Simulation summary

Compound, Space group, Theory, Result
Cu1 Ge1 La1 N1, "P4/nmm, no. 129", r2SCAN, interband ε2 (3 eV) 8.2; interband ε2 (5 eV) 8.2
YPdAgSi2, I-4m2, r2SCAN, interband ε2 (3 eV) 10; interband ε2 (5 eV) 8.0
Sr-Ni-Ga compound SrNiGa, "C2/m, no. 12", r2SCAN, interband ε2 (0.5 eV) 73; interband ε2 (0.75 eV) 51; interband ε2 (1 eV) 28; interband ε2 (1.25 eV) 20; interband ε2 (1.5 eV) 17; interband ε2 (2 eV) 15
lanthanum palladium silicide (La₂Pd₆Si), "P3̄m1, no. 164", r2SCAN, interband ε2 (3 eV) 14; interband ε2 (5 eV) 8.3
lanthanum nickel silver silicide (LaNiAgSi₂), "P4/nmm, no. 129", r2SCAN, interband ε2 (3 eV) 11; interband ε2 (5 eV) 9.1
Cr3P, Pm-3n, r2SCAN, interband ε2 (0.5 eV) 44; interband ε2 (0.75 eV) 41; interband ε2 (1 eV) 45; interband ε2 (1.25 eV) 37; interband ε2 (1.5 eV) 29; interband ε2 (2 eV) 38
Nb-Ru-Au compound Nb₅Ru₆Au, "Immm, no. 71", r2SCAN, interband ε2 (3 eV) 32; interband ε2 (5 eV) 13
barium copper phosphide (Ba₂CuP₂), "C2/m, no. 12", r2SCAN+rVV10, interband ε2 (3 eV) 10; interband ε2 (5 eV) 7.4